First-principles data

formula  symmetry  case  theory  remark  result
cubic strontium calcium selenide SrCa₃Se₄  Pm-3m, cubic  -  PBEsol  -  maximum zone-centre vibrational frequency of the computational cell 187.9 cm⁻¹; enthalpy of mixing ΔH_mix from the Fm-3m end members SrSe and CaSe 20.62 meV/atom
zirconium tin selenide Zr₄SnSe₁₀  -  Sc_{Zr} (site 1 of 2) in a sheet, dopant: Sc, 25%  mBEEF  doubtful  electron work function 6.6 eV